1. amorphous indium gallium zinc oxide (In:Ga:Zn = 3:1:2 in atomic ratio) with interstitial oxygen, charge 0, as a peroxide ion, with O bonded to Zn at 1.99 Å, In at 2.29 Å, In at 2.36 Å, and O bonded to In at 2.15 Å, In at 2.48 Å: r2SCAN (remark: a learned potential made the glass) O-O bond length 1.489 Å, highest harmonic wavenumber of the defect's atoms, with the host held 847 cm-1, mean Bader charge of that O -0.71 e